{"formula": "an O vacancy with 2 La in place of 2 Hf beside it near the interface of amorphous HfO2 on amorphous SiO2", "case": "2.7 Å into the amorphous HfO2 from interface 1", "xc": "DFT-HSE06", "remark": "one site in one model; this method missed its lab check", "a_iso (177Hf, atom with the most spin, q = -1) [MHz]": 96.6}